Calculated properties

CdSb2Te4 (space group R-3m) by r2SCAN+rVV10 -> enthalpy of formation -0.22 eV atom⁻¹
In$_6$Cu$_3$TlGeTeSe$_{12}$ (space group R3, rhombohedral) by r2SCAN+rVV10 -> ρ 5.71 g/cc, decomposition energy (negative if stable) 35 meV/atom, cohesive energy (E$_{coh}$) 3.42 eV atom⁻¹
WFeO$_3$N (space group P$\bar{1}$, triclinic) by r2SCAN+U -> compression modulus 198 GPa
Cu$_2$SiTe$_3$ (space group Pnma, orthorhombic), temperature: 300 by Boltzmann equation in r2SCAN -> BTE-calculated mean phonon thermal conductivity κ$_{ph}$ at 300 K using the r²SCAN functional 1.76 W m⁻¹ K⁻¹, lowest directional κ$_L$ at 300 K (r2SCAN, phonon BTE) 1.65 W m⁻¹ K⁻¹, lattice thermal conductivity anisotropy ratio κ$_{max}$/κ$_{min}$ at 300 K (BTE, r2SCAN) 1.18, average relative linewidth ⟨Γ/ω⟩ at 300 K from the r2SCAN phonon Boltzmann equation 2.81 %, relative coherence contribution to the lattice thermal conductivity at 300 K (BTE, r2SCAN) 6.85 %
Au$_3$Rb$_4$Br (space group Im$\bar{3}$m, cubic), carriers: holes by a thermal average over PBEsol's bands (fitted to HSE06's) -> hole transport effective mass m*$_σ$ from HSE06 bands 0.252 mₑ
MoDyO$_3$ (space group Pnma, orthorhombic), temperature: 300 by r2SCAN+U -> 4-phonon to total scattering rate ratio τ$_{4ph}$⁻¹/τ$_{tot}$⁻¹ for heat-carrying modes (phonon BTE, r2SCAN+U, 300 K) 29.0 %, MFP above which phonons contribute half of κ$_L$ at 300 K from the Boltzmann transport equation with r²SCAN+U 2.2 nm
Sn$_3$InMn$_8$S$_{16}$ (space group Pmmm, orthorhombic) by r2SCAN -> shear elastic modulus 37 GPa, modulus of elasticity 92 GPa
SmB3O6 (space group C2/c) by Boltzmann equation in the hybrid HSE06 -> off-diagonal share of the lattice thermal conductivity at 300 K in an HSE06 BTE calculation 12.21 %, κ$_L$ anisotropy (max/min) at 300 K from the HSE06 phonon BTE 3.81, κ$_L$ along the lowest-κ direction at 300 K (HSE06, BTE) 1.93 W m⁻¹ K⁻¹, average phonon linewidth-to-frequency ratio at 300 K from the Boltzmann transport equation with HSE06 2.50 %, κ$_l$,avg (HSE06, T = 300 K) 3.9 W m⁻¹ K⁻¹
Ga$_2$TlNaTe$_3$ (space group C2/m, monoclinic) by r2SCAN -> ε$_{elec}$ from r2SCAN 9.24
Ga2Ge2Se (space group I41/amd) by r2SCAN -> shear elastic modulus 38 GPa, modulus of elasticity 94 GPa
PdTe$_5$ (space group P$\bar{3}$m1, trigonal) by r2SCAN+rVV10 -> enthalpy of formation -0.12 eV atom⁻¹
Ru$_3$Sc$_2$Si (space group P6$_3$/mmc, hexagonal) by r2SCAN -> volume per atom 15.8 Å^3/atom